DFT results

r2SCAN+rVV10 gives a free-standing (111) film of 5 cation layers cut from polar orthorhombic (Pca21) ZrO2 (polar axis c, with 2 × (F⁻ added on the positive face and O replaced by F on the negative face) per 46 Å² cell) (remark: the same calculation in HSE06 missed its lab check; the k-mesh can miss a band edge) a bulk-referenced IP on the positive side of the polarization of 6.63 eV and a bulk-based ionization potential (IP) of the negative polar face of 6.61 eV.
r2SCAN+rVV10 predicts that a free-standing (-111) film of 5 cation layers cut from monoclinic (P21/c) Hf0.5Zr0.5O2 (Hf and Zr in alternate planes, with 1 HCl taken up on each face per 44 Å² cell) (remark: not checked against measurements; sensitive to the arrangement of H; the k-mesh can miss a band edge) has a mean IE of the two faces of 7.23 eV, an E_vac − E_CBM averaged over both faces of 3.03 eV and a calculated E_g (counting any surface states) of 4.2 eV.
HSE06 on r2SCAN+rVV10 geometries gives a free-standing (001) film of 6 cation layers cut from polar orthorhombic (Pca21) HfO2 (polar axis c, with 2 H2O taken up on each face and 1 × (H⁺ taken off on the positive face and H⁺ added on the negative face) per 26 Å² cell) (remark: this method missed its lab check; sensitive to the arrangement of H; the k-mesh can miss a band edge) a bulk-referenced IP on the positive side of the polarization of 6.88 eV and a bulk-based ionization potential (IP) of the negative polar face of 6.00 eV.
one-shot HSE06 on r2SCAN+rVV10 orbitals and geometries gives a free-standing (001) film of 6 cation layers cut from polar orthorhombic (Pca21) HfO2 (polar axis c, 1×2 cell, with 2 × (OH⁻ added on the positive face and H⁺ added on the negative face), doped with 1 Si for Hf per 52 Å² cell, dopants in the middle layers) (remark: not checked against measurements; sensitive to the arrangement of H; the k-mesh can miss a band edge) an ionization potential (IP) on the positive-polarization side of 7.76 eV, an ionization energy of the negative polar surface of 5.65 eV, an electron affinity of the positive polar surface of 3.51 eV, an electron affinity (negative polarization face) of 1.40 eV and a calculated E_g (counting any surface states) of 4.2 eV.